First-principles data

Within GGA-PBEsol, MgPd$_2$Ag in #123 is found to have a computed band-gap energy of 0.00 eV.